First-principles data

We ran DFT-r2SCAN on carbon substituting for silicon with added hydrogen close to the interface of SiO<sub>2</sub> with the (0001) and (000-1) faces of 4H-SiC (3.8 Å into the 4H-SiC from its (000-1) carbon-face interface with SiO<sub>2</sub> (interface 2)) (remark: one site in one model; the passivant doesn't stay bonded at the defect; not checked against measurements) and found that its E<sub>b</sub> (positive = bound) vs. H_i at 7.0 Å depth in 4H-SiC, E<sub>F</sub> = E<sub>VBM</sub> of 4H-SiC is 1.72 eV and its binding energy (bound if positive) versus interstitial H at a depth of 7.0 Å in 4H-SiC, Fermi energy at mid-gap of 4H-SiC is 1.98 eV.